Computed values

Task: estimate the HISS result for interstitial Mo in monoclinic HfO2 (P21/c) (net spin 1 μB at charge +1 and 0 μB at charge 0) (remark: the spin is unsure; this method missed its lab check).
Answer: (0/+1) level relative to the valence band maximum 5.23 eV and (0/+1) level's depth below the conduction band minimum 1.35 eV

Q: What does dielectric-dependent range-separated hybrid r²SCAN give for vanadium on W's site in free-standing monolayer WSe2 (2H) under 2% biaxial compression (remark: depends on the cell's size; a charge is only barely stable; such values missed their lab check)?
A: The (0/+1) level relative to the valence band maximum is 0.06 eV, the (0/+1) level's depth below the conduction band minimum is 2.61 eV and the CTL (+1/0) w.r.t. vacuum is -5.64 eV.

Q: What does HSE06 give for the P-P pair (P_C–P_Si) in 4H-SiC (P6₃mc) (in its lowest form at each charge) (remark: the pair may not be bound; not checked against measurements)?
A: The (0/+2) level relative to the valence band maximum is 2.46 eV, the pressure derivative of the (+2/0) level position above the valence-band maximum is 5 meV/GPa and the rate of change with pressure of EC − ET for the (+2/0) level is -3 meV/GPa.

Q: What does HSEsol give for the vacancy-vacancy pair (V_In–V_O) in InGaZnO₄ (P2/m) (with its cations ordered, in its lowest form at each charge) (remark: not checked against measurements)?
A: The (−1/0) level relative to the valence band maximum is 1.00 eV, the pressure derivative of the (0/-1) level position above the valence-band maximum is -7 meV/GPa and the rate of change with pressure of EC − ET for the (0/-1) level is 30 meV/GPa.